Calculated properties

DD-RSH-CAM run on ordered Mg0.25Zn0.75Se in P-43m, point defect Mo_Zn, alloy with an ordered atomic arrangement finished: distance from the Mo atom to its nearest neighbour, Se (charge -1) = 2.62 Å, displacement of the Mo atom from the lattice site (charge -1) = 0.03 Å
r²SCAN+rVV10 run on ordered Mg0.5Zn0.5Se in P-4m2, point defect Mo_Mg, alloy with an ordered atomic arrangement finished: distance from the Mo atom to its nearest neighbour, Se (charge +2) = 2.44 Å, displacement of the Mo atom from the lattice site (charge +2) = 0.01 Å, distance from the Mo atom to its nearest neighbour, Se (charge +1) = 2.52 Å, displacement of the Mo atom from the lattice site (charge +1) = 0.04 Å, distance from the Mo atom to its nearest neighbour, Se (charge -1) = 2.65 Å, displacement of the Mo atom from the lattice site (charge -1) = 0.10 Å